HSE06@PBE run on Hf4S5Se3 (#8), atomically thin sheet, 1-layer-thick film finished: IP = 6.43 eV